Simulation summary

1. antipolar orthorhombic (Pbca) Hf0.5Zr0.5O2 with Gd on 12.5% of the cation sites and F on 6.25% of the anion sites, stress-free, one quasi-random Hf14Zr14Gd4O60F4 cell: r2SCAN+rVV10 mean qB(Gd) 2.22 e, mean qB(Hf) 2.73 e, mean qB(Zr) 2.69 e, mean qB(O) -1.36 e, mean qB(F) -0.82 e